Calculated properties

amorphous Al2O3 on amorphous InGa3Zn2O8, O atom (bonded to 1 H at 0.96 Å, 1 Ga at 1.85 Å and 1 Zn at 2.10 Å; bonded to the added H; 1.9 Å into the amorphous InGa3Zn2O8 from the interface) at a Ga vacancy with added H (charge -2; 1.6 Å into the amorphous InGa3Zn2O8 from the interface) in a stack by r²SCAN ΔSCF on HSE06 geometries (remark: atoms' shifts narrowly missed their lab check; one small model of the interface; includes a wider rearrangement of the stack; atoms move off their sites) -> O 1s binding energy shift with respect to the same atom without the defect 0.85 eV
β-Si3N4, nearest-neighbor Hf_{Si}–O_{i} pair, net spin 1 μB at charge -1 and 0 μB at charge -2, in a metastable form at charge -1 by DFT (r2SCAN) (remark: one charge is never the lowest (negative U); such barriers missed their lab check, and real ones can be far lower) -> height of the crossing point above the initial-state minimum in the configuration coordinate diagram, electron capture at q = -1 2.01 eV
amorphous In-Zn oxide (In:Zn = 2:1), O atom (bonded to 4 In; 2.48 Å from the defect) at an O vacancy (charge 0; the missing O was bonded to 3 In and 1 Zn; nearest metals In at 1.6 Å, Zn at 1.8 Å, In at 2.0 Å, In at 2.9 Å and In at 3.7 Å) by HSE06 on r²SCAN geometries (remark: such values missed their lab check; a learned potential made the glass; includes a lasting rearrangement of the glass) -> C_Q(¹⁷O) -2.18 MHz
molybdenum diffusing through bulk ruthenium by RPBE (remark: the same calculation in r2SCAN missed its lab check) -> excess energy of Mo on a substitutional site over the most favorable Mo configuration there 0.00 eV, energy of the Mo_Ru–V_Ru pair relative to the most stable Mo state there 2.65 eV